Calculated properties

DFT-LDA gives ordered Ta0.5Nb0.5P (Pc, monoclinic) (Pc atomic arrangement with 75% mixed pairs) (remark: doubtful: it includes the strain energy of another functional's geometry) a configurational energy relative to the ordered Pc structure containing 38% unlike pairs of -0.123 meV atom⁻¹.